Formula & Symmetry & Case & expt. & Functional & Remark & Result \\
\hline
VTiO$_{4}$ & P$\bar{4}$2$_{1}$m & - & - & MACE-MPA-0 (machine-learned potential) & - & shear modulus (Hill average) 86.92 GPa; Young's modulus (Hill average) 227.0 GPa; elastic constant C11 236.8 GPa; elastic constant C12 134.9 GPa; elastic constant C13 178.2 GPa; elastic constant C33 378.2 GPa \\
cubic zirconium mononitride & - & - & formation enthalpy = -365.3 kJ/mol (298.15 K) & rSCAN & doubtful: it includes the strain energy of another functional's geometry & formation energy -1.97 eV/atom \\
TiSiGe & P2/c & (001) surface plane, 4.2 Å slab & - & DFT (PBEsol) & - & surface energy 1.95 J/m2 \\
hafnia & Pbca & (001) surface plane, 15.3 Å slab & HfO2 (phase not stated): electron affinity = 2.5 eV & DFT (PBEsol) & - & electron affinity 3.53 eV \\
Ru & - & (0001) film, about 11 Å thick, with Mo for the outermost Ru & - & DFT (PBE) & - & density of states within about 0.2 eV of the Fermi level 1.160 states/eV per atom \\
Li$_{3}$Au & Fm$\bar{3}$m & platinum substitutional on gold (Pt$_{\mathrm{Au}}$), site fraction 1/8 & - & r2SCAN meta-GGA & - & density of states within about 0.4 eV of the Fermi level 0.295 states/eV per atom \\
elemental silver & - & (111) slab, roughly 9 Å in thickness, outermost Ag sites occupied by Fe & - & DFT (PBEsol) & - & net magnetic moment 1.52 μB/atom \\
AlGaNP & P3m1 & (11$\bar{2}$0) surface plane, 7.0 Å slab & - & DFT-LDA & - & electron affinity 4.49 eV \\
α′-FeCo & - & (110) surface plane, 11.9 Å slab & - & WC & - & density of states within about 0.2 eV of the Fermi level 0.656 states/eV per atom; largest spin moment on one atom 2.829 μB \\
B$_{8}$P$_{3}$N$_{5}$ & Cm & - & - & PBE+D3(BJ) & doubtful: it includes the strain energy of another functional's geometry & formation energy -0.50 eV/atom \\
Zn$_{6}$SeS$_{2}$Te$_{3}$ & P31m & - & - & PET-MAD-S 1.6 (machine-learned potential) & - & volume 24.5 Å³/atom \\
NiRuSi$_{4}$ & P4/mmm & (101) surface plane, 9.5 Å slab & - & DFT (PBEsol) & - & surface energy 1.38 J/m2 \\
titanium disilicide & - & (001) slab, ~7 Å thick & - & DFT (PBE) & - & work function 4.42 eV \\
Al$_{5}$Ni$_{2}$ & I4/mmm & - & - & DFT (PBEsol) & - & density of states within about 0.4 eV of the Fermi level 0.343 states/eV per atom \\
GaIn$_{2}$Se$_{3}$ & - & 2D sheet & - & DFT (PBE) & - & lattice constant a 3.980 Å; lattice constant b 20.71 Å; mean distance to the nearest neighbour 2.599 Å; height between the outermost atoms 5.374 Å; mean distance from Se to its 3 nearest neighbours 2.620 Å \\
hexagonal close-packed germanium & - & (0001) surface plane, 12.5 Å slab & Ge (Fd-3m): surface energy = 1.06 J/m² ({111} implied) & DFT-LDA & - & surface energy 0.66 J/m2 \\